First-principles data

When TiF$_4$ on γ-TiAl(110), Al-terminated, precovered with F (17.5 nm⁻²) (surface cell area 1.37 nm²) is calculated with rev-vdW-DF2 (remark: the surface itself rearranges; the layer rearranges into a lower form than its reference; an adsorbed state may be short-lived; the layer has a lower arrangement that the search missed; the search may have missed a lower arrangement of the layer; may include a further rebuilding of the surface), the r$_{max}$(Ti–F), adsorbate-internal bonds is 1.77 Å.